Simulation summary

A C substitutional on N in tetragonal AlGa2ScN4 [P-42m] (C doping level: 25%) was studied in DFT-PBEsol, where its total magnetization of the cell equals 1 Bohr magnetons and its largest single-site spin moment (m_max) equals 0.344 Bohr magnetons. monoclinic Zn3Mg2O5 [Cm] was studied in DFT-PBEsol, where its theoretical width of the largest electronic gap close to EF equals 1.262 eV and its theoretical electronic gap between occupied and empty levels equals 1.262 eV. Measurements on Zn0.6Mg0.4O (alloy, wurtzite, P63mc) find an optical gap of 4.35 eV (film, 298 K, direct-gap plot, excitonic edge, barrier layer, optical transmittance). A sheet of monoclinic Ga4In2SeS5 [Cm] (1 monolayer) was studied in r2SCAN+D3(BJ) (remark: doubtful), where its electron affinity equals 3.94 eV. Within revPBE, KNaTaNbO6 [Pmmm] (remark: doubtful) is found to have an orientationally averaged effective hole mass (harmonic average) of 1.602 m_e. The neutral Sb vacancy (site 1 of 2) in rhombohedral SbNiO3 [R3] (40-atom host supercell) was studied in DFT (r2SCAN) (remark: doubtful), where its total magnetization of the cell equals 0.282 Bohr magnetons and its largest single-site spin moment (m_max) equals 1.632 Bohr magnetons. Within PBE+D3(BJ), a sheet of Bi2Te3 [R-3m] (2 layers) is found to have a cleavage energy Ecl of 0.46 J/m². rhombohedral Ca2SeTe [R-3m] was studied in PBEsol+D3(BJ) (remark: doubtful: it includes the strain energy of another functional's geometry), where its formation energy from the elements equals -1.85 eV atom⁻¹. orthorhombic Ti2N2S [Cmc2_1] was studied in DFT-PBE, where its highest phonon frequency at q = 0 for the cell used in the calculation equals 762.2 cm⁻¹, its Hill-averaged shear modulus GH equals 22.18 GPa and its isotropic Young's modulus in the Voigt–Reuss–Hill (VRH) scheme equals 56.67 GPa.